Computed values

When MoOCl₄(ads) → MoOCl₃(ads) + Cl(ads) on Mo(110) at a CH₃ precoverage of 7.1 nm⁻² (periodic surface cell of 1.12 square nanometres) is calculated with harmonic transition-state theory on optB88-vdW//rev-vdW-DF2 (remark: the same calculation in rev-vdW-DF2 missed its lab check on clean surfaces' barriers; the barrier may be too high, as the path starts above the reactants' lowest state; the layer rearranges into a higher form than its reference, and a lower one may exist; may be too fast, as any rise to the separated fragments isn't counted), the base-10 logarithm of the reaction probability per incident gas molecule at 300 °C, if not blocked by the layer is 0.0.